| compound | symmetry | method | remark | excess enthalpy over a mechanical mixture of P21/m TiNi2Te3 and P21/m ZrNi2Te3 [meV atom⁻¹] |
|---|---|---|---|---|
| Ni4TiZrTe6 | Pm | LDA | doubtful: it includes the strain energy of another functional's geometry | 3.154 |